DFT results

[r2SCAN] a-InGaZnO (In:Ga:Zn = 2:1:2), O atom (neighbours Ga at 1.82 Å (which has 4 O), Zn at 2.01 Å (4 O), In at 2.28 Å (5 O), In at 2.46 Å (6 O); 3.28 Å from the defect) at an O vacancy (charge +2; the missing O was bonded to 3 In; nearest metals In at 2.3 Å, In at 2.4 Å, In at 2.5 Å, Zn at 3.2 Å and In at 3.4 Å) (remark: not checked against measurements; a learned potential made the glass; includes a lasting rearrangement of the glass; without the cell's charged background, about 0.2 eV higher per unit of positive charge; with the core hole its sign may differ): initial-state O 1s core-level binding energy shift relative to the O average in the defect-free film = 0.34 eV, initial-state O 1s core-level binding energy shift relative to the same atom in the defect-free structure = 0.81 eV
[r2SCAN] a-GaZnO (Ga:Zn = 1:1), O atom (neighbours Ga at 1.83 Å (which has 4 O), Ga at 1.85 Å (4 O), Zn at 2.01 Å (3 O); 3.2 Å from the defect) at an O vacancy holding one H (charge +1; as H on metal; the missing O was bonded to 2 Ga and 1 Zn; nearest metals Ga at 1.6 Å, Ga at 2.0 Å, Zn at 2.5 Å, Zn at 3.1 Å and Zn at 3.3 Å) (remark: not checked against measurements; a learned potential made the glass; without the cell's charged background, about 0.2 eV higher per unit of positive charge; with the core hole its sign may differ): initial-state O 1s core-level binding energy shift relative to the O average in the defect-free film = 0.44 eV, initial-state O 1s core-level binding energy shift relative to the same atom in the defect-free structure = 1.28 eV
[r2SCAN] a-InGaZnO (In:Ga:Zn = 3:2:1), O atom (bonded to 2 In and 1 Ga; 3.58 Å from the defect) at interstitial H (charge +1; as a hydroxyl; nearest metals In at 2.5 Å, Zn at 2.5 Å, Zn at 2.8 Å, In at 2.9 Å and In at 3.0 Å) (remark: not checked against measurements; a learned potential made the glass; without the cell's charged background, about 0.2 eV higher per unit of positive charge; with the core hole its sign may differ): initial-state O 1s core-level binding energy shift relative to the O average in the defect-free film = -0.60 eV, initial-state O 1s core-level binding energy shift relative to the same atom in the defect-free structure = -0.18 eV
[r2SCAN] a-InZnO (In:Zn = 5:1), O atom (bonded to 4 In; 2.94 Å from the defect) at an O vacancy holding one H (charge +1; as H on metal; the missing O was bonded to 4 In; nearest metals In at 2.0 Å, In at 2.3 Å, In at 2.5 Å, In at 2.9 Å and Zn at 3.4 Å) (remark: not checked against measurements; a learned potential made the glass; without the cell's charged background, about 0.2 eV higher per unit of positive charge; with the core hole its sign may differ): initial-state O 1s core-level binding energy shift relative to the O average in the defect-free film = 0.56 eV, initial-state O 1s core-level binding energy shift relative to the same atom in the defect-free structure = 0.04 eV